r2SCAN+rVV10 gives the reaction P=O + HF → P(F)-OH of one molecule with one P=O bond in P-doped silica glass (PSG, atomic P/Si = 1/8, Si$_{32}$P$_4$O$_{74}$ supercell) (for a typical P=O bond of 1.45 Å, d(P–O) = 1.45, 1.57, 1.57, 1.58 Å at the attacked P, doubly bonded O coordinated to 1 P) (remark: this method missed its lab check on reaction energies; the glass is a bond-switching model) a Gibbs free energy of reaction at 25 °C with each gas at 1 bar of 0.54 eV, a Gibbs free energy of reaction at 400 °C with each gas at 1 bar of 1.13 eV and a Gibbs free energy of reaction at 900 °C with each gas at 1 bar of 1.88 eV.
r2SCAN+rVV10//rev-vdW-DF2 gives the reaction Mo((CH3)3CN)(N(CH3)2)2* → Mo((CH3)3CN)(N(CH3)2)* + N(CH3)2* on Si-terminated hexagonal MoSi2(10-11) (remark: the same calculation in rev-vdW-DF2 missed its lab check; only an estimate, as no saddle converged) an activation energy (E$_a$) relative to the adsorbed reactant state of 0.63 eV.
r2SCAN+rVV10 gives Cu(111)-supported Pd6 cluster (lowest-energy 3D or upright configuration) a closest Pd···Pd contact within the cluster of 2.63 Å, a min. distance to a surface copper atom of 2.41 Å, a Bader net charge on the supported cluster (positive = electron-deficient) of -0.85 e, a μ$_{spin}$(cluster), Hirshfeld of 0.0 Bohr magnetons and an adhesion energy relative to the free cluster frozen in its supported geometry (positive = bound) of 12.04 eV.
DFT-HSE06 gives one F atom replacing one O atom in amorphous In-Ga-Zn oxide (In:Ga:Zn atomic ratio 1:1:2) (O site with bonds of 1.92 Å to Ga, 1.94 and 2.03 Å to Zn and 2.20 Å to In before substitution) (remark: a learned potential made the glass; not checked against measurements; one site in one model) an energy of the oxygen vacancy filling reaction with half a molecule of F$_2$ (defect charge 0 unfilled and +1 filled, Fermi level at the conduction band minimum, negative if favoured) of -4.45 eV and an energy of the oxygen vacancy filling reaction with half a molecule of F$_2$ (defect charge +2 unfilled and +1 filled, Fermi level at the conduction band minimum, negative if favoured) of -4.44 eV.
r2SCAN+rVV10 predicts that the etch step (*N)2(*NH)Si(OH) + H2O(g) → (*N)(*NH)Si(OH)2 + *NH (H2O breaking the Si-N back bond (to *N)) on β-Si$_3$N$_4$(0001) with OH and NH coverages of 6.0 and 6.0 nm⁻² (cell area 1.50 nm²) (remark: the surface is metastable, as it has a lower form) has a bond length d_Si–O in the product for the bond formed in the reaction of 1.66 Å and a bond length d_N–H in the product for the bond formed in the reaction of 1.01 Å.
one-shot HSE06 on r2SCAN+rVV10 orbitals and geometries predicts that a free-standing wurtzite (P6_3mc) AlN(0001) slab with 6 cation layers (2×2 supercell, 3 NH$_2$⁻ adsorbed on the positive surface and as many H⁺ on the negative surface per 33 Å² cell) (remark: this method missed its lab check; sensitive to the arrangement of H; the k-mesh can miss a band edge) has an IE from the bulk valence band edge (P⁺ face) of 6.38 eV and an ionization energy from the bulk VBM at the negative polar surface of 4.82 eV.
CCSD(T)//ωB97X-D3(BJ) predicts that the gas-phase dissociation GaH2(NEtMe) → GaH(NEtMe) + H (remark: not checked against measurements) has a bond dissociation energy at 0 K of 3.51 eV.
DFT-r2SCAN predicts that Ag in an interstitial position (Ag$_\text{i}$) in alpha-quartz SiO$_2$ [P3$_2$21] (N↑ − N↓ equivalent to 1 μB at q = 0 and 0 μB at q = -1, higher-lying local minimum at q = -1) (remark: one charge is never the lowest (negative U); this method missed its lab check) has a (0/−1) acceptor level above the valence band of 5.01 eV and a (0/−1) acceptor level below the conduction band of 1.60 eV.
transition-state theory on r2SCAN+rVV10 gives the reaction Si-CH3 + H2S → Si-SH + CH4 of one molecule with one Si-CH3 bond in hydrogenated amorphous silicon carbon nitride (SiCN:H) with 39 at.% H (model composition Si$_{36}$N$_{22}$C$_{28}$H$_{54}$) (Si–C scission at a site chosen as representative, 1.85 Å bond, target Si bound to 1 H, 2 N and 1 C, leaving-group C to 3 H and 1 Si at 110°, 111° and 111° to the cleaved bond) (remark: not checked against measurements; the glass is a bond-switching model; no tunnelling or back reaction) a log10 of the pre-exponential factor in s⁻¹ at 900 °C, including the zero-point contribution of 11.1.
optB88-vdW//r2SCAN+rVV10 predicts that an inhibitor layer of pyridine (bound by pyridine → pyridine*) on amorphous Ta$_2$O$_5$ film surface with an areal OH density of 4.7/nm² (surface cell area 1.27 nm²) (remark: r2SCAN+rVV10 missed its lab check on layers' densities and losses; one patch of a glass that a learned potential made; the slab has a lower form) has a reaction energy per molecule for raising the grafting density from 0 to 0.8 nm⁻² of -1.60 eV.
DD-RSH-CAM gives a Gd atom occupying a Li lattice site (Gd$_\text{Li}$) in ferroelectric LiTaO$_3$ a shortest Gd–O bond length, q = +2 of 2.20 Å, a Gd displacement from the ideal lattice site, charge state +2 of 0.42 Å, a shortest Gd–O bond length, q = +1 of 2.19 Å and a Gd displacement from the ideal lattice site, charge state +1 of 0.41 Å.
HSE06 on r2SCAN geometries predicts that an O atom (bonded to 3 In and 1 Zn at 2.12 to 2.29 Å) in non-crystalline In-Zn oxide of metal composition In:Zn = 5:1 (quenched structure 2, no defects) (remark: such values missed their lab check; a learned potential made the glass; the sign means little, as η is near 1) has a NQCC C_Q for ¹⁷O of -4.03 MHz.
DFT-r2SCAN gives oxygen interstitial (O_i) in a-In-Ga-Zn-O with In:Ga:Zn = 1:1:4 (defect charge state -1, O forming 2.01, 2.02 and 2.04 Å bonds with Zn) (remark: a learned potential made the glass; a lower form of another sort isn't counted) a net charge on that O (Bader partitioning) of -0.95 e.
DFT-PBEsol gives a missing Y atom paired with a B atom occupying an Y lattice site (v$_\text{Y}$–B$_\text{Y}$) in C-type Y$_2$O$_3$ (in the lowest-energy configuration along its migration path) (remark: a rival form or path lies close; not checked against measurements) a relaxation volume in charge state -3 with the Fermi level at the valence band maximum of 7.2 Å³ and a ΔV$_{rel}$ (q = -3, E$_F$ = E$_C$) of -5.1 Å³.
DFT-r2SCAN predicts that a Ga atom (neighbours O at 1.88, 1.89, 1.93 and 1.94 Å; H at 1.96 Å; nearest metal Ga at 2.93 Å; 1.96 Å from the defect) at an O vacancy holding two H (charge +1; as H2; the missing O was bonded to 3 Ga; nearest metals Ga at 2.2 Å, Ga at 2.2 Å, Ga at 2.5 Å, In at 3.5 Å and Ga at 3.7 Å) in non-crystalline In-Ga oxide of metal composition In:Ga = 1:5 (remark: not checked against measurements; a learned potential made the glass; it may ionize in a larger cell; this method's Ga and In couplings were 30 to 70% too small in two measured radicals; the isotropic part lacks core polarization; this form is never the stable one in HSE06) has an isotropic ⁶⁹Ga hyperfine interaction A$_{iso}$ of 923 MHz, a ⁶⁹Ga hyperfine tensor eigenvalue closest to zero of 887 MHz, a ⁶⁹Ga HFC tensor principal value of intermediate magnitude of 890 MHz and a principal ⁶⁹Ga HFCC (largest in magnitude) of 993 MHz.
CCSD(T)//ωB97X-D3(BJ) predicts that the gas-phase dissociative electron attachment e⁻ + SnFCl → SnF + Cl⁻ (remark: not checked against measurements) has a 0 K thermochemical threshold energy of 0.50 eV.